Calculated properties

CCSD(T)//ωB97X-D3(BJ) predicts that dissociative electron capture by SeS yielding Se⁻ + S in the gas phase (remark: not checked against measurements) has a thermochemical threshold energy at 0 K of 1.72 eV.

r²SCAN-D4//ωB97X-D3(BJ) predicts that the gas-phase dissociative ionization e⁻ + GeCl3I → GeCl2I + Cl⁺ + 2 e⁻ (remark: not checked against measurements) has a thermochemical threshold energy at 0 K of 16.60 eV.